Simulation summary

formula; symmetry; method; remark; energy relative to the P-6m2 order [meV/atom]
LiPb; Fdd2; PBE+D3(BJ); doubtful; -2.242